Calculated properties

We ran DFT-PBEsol on GaIn₂ScO₆ (R3) and found that its formation energy is -2.16 eV/atom.
When SnGaAg (I4mm) is calculated with PET-OMat-S (machine-learned potential), the formation energy is 0.05 eV/atom.
We ran PET-OMat-S (machine-learned potential) on TaPtAl2 (I4/mmm) and found that its formation energy is -0.31 eV/atom.
When Ga2O2Se (I4/mmm) is calculated with PW91 (remark: doubtful: it includes the strain energy of another functional's geometry), the formation energy is -0.92 eV/atom.
When ordered HfS₁.₇₅Se₀.₂₅ (Pm) is calculated with DFT (LDA) (remark: doubtful: it includes the strain energy of another functional's geometry), the formation energy is -1.65 eV/atom.
We ran DFT-PBE on SnFe₆LiGe₃ (R3m) and found that its formation energy is -0.09 eV/atom.
When SbTaCl₈ (P2) is calculated with PET-OMAD-S+D3(BJ) (machine-learned potential), the formation energy is -1.22 eV/atom.
When Fe₂AsCl (P-6m2) is calculated with PET-OMat-S (machine-learned potential), the formation energy is -0.03 eV/atom.
We ran rSCAN on WSi (P-6m2) and found that its formation energy is -0.05 eV/atom.
When cubic strontium difluoride (Fm-3m) is calculated with DFT-PBE, the formation energy is -3.98 eV/atom. Experimentally, it has a formation enthalpy of -1217.1 kJ/mol, or -4.2048 eV/atom (cubic, 298 K).
We ran DFT (r2SCAN) on Zn₄ThC₄ (I4/m) and found that its formation energy is 0.66 eV/atom.
We ran PET-OMAD-S (machine-learned potential) on defect chalcopyrite cadmium selenogallate (I-4) and found that its formation energy is -0.59 eV/atom.
We ran DFT-PBEsol on NiCoHfSi₂ (I-4m2) and found that its formation energy is -0.80 eV/atom.
We ran DFT (r2SCAN) on ordered PtGe₀.₅Si₀.₅ (P4/mmm) (remark: doubtful: it includes the strain energy of another functional's geometry) and found that its formation energy is -0.15 eV/atom.
When SrSnSe2 (R-3m) is calculated with PET-OMat-S (machine-learned potential), the formation energy is -1.21 eV/atom.
When ZrVCSn (P3m1) is calculated with DFT-PBEsol, the formation energy is 0.84 eV/atom.
We ran MACE-MPA-0+D3(BJ) (machine-learned potential) on PbZrSr₂O₆ (P4/mmm) and found that its formation energy is -2.65 eV/atom.
We ran DFT (r2SCAN) on HfTiS4 (Cmmm) and found that its formation energy is -1.54 eV/atom.
When ZrMgSb₂ (R-3m) is calculated with DFT-PBE, the formation energy is -0.38 eV/atom.
We ran DFT-PBEsol on InGaSb2 (Ima2) and found that its formation energy is -0.08 eV/atom.
When AlGaZnSe₄ (I-4) is calculated with r2SCAN+D4 (remark: doubtful: it includes the strain energy of another functional's geometry), the formation energy is -0.87 eV/atom.
When Zn₂Cd₄S₃Se₃ (P3m1) is calculated with DFT-PBEsol, the formation energy is -0.61 eV/atom.
We ran DFT-PBE on PbSnPBi (R3m) and found that its formation energy is 0.23 eV/atom.
We ran DFT-PBEsol on C₂SiN₄ (Pm) and found that its formation energy is 0.13 eV/atom.
When SbVSe₄ (P-6m2) is calculated with r2SCAN+rVV10, the formation energy is -0.34 eV/atom.
When AlInSc₃N₅ (Cm) is calculated with DFT-PBE, the formation energy is -1.24 eV/atom.
When a sheet of CdO is calculated with DFT (r2SCAN) (remark: doubtful), the formation energy is -0.84 eV/atom.
When W₃Nb (Fm-3m) is calculated with SevenNet-l3i5 (machine-learned potential), the formation energy is -0.07 eV/atom.
We ran DFT-PBEsol on CoLa₂O₄ (Cmmm) (remark: not the ground state) and found that its formation energy is -2.72 eV/atom.
When Ga₂Hg₃Pt₃ (Pmm2) is calculated with DFT-PBE (remark: doubtful: it includes the strain energy of another functional's geometry), the formation energy is -0.06 eV/atom.
We ran DFT-PBEsol on Cs2Pb2Cl3Br3 (P-4m2) and found that its formation energy is -1.47 eV/atom.
When TiW2Si2C5 (R3m) is calculated with MACE-MPA-0 (machine-learned potential), the formation energy is 0.05 eV/atom.